Mg2PBr (P3m1), (0001)-plane biaxial strain: -3.6%, cell clamped out of plane; PBE (remark: without LO-TO splitting); highest Γ-point phonon frequency 353 cm⁻¹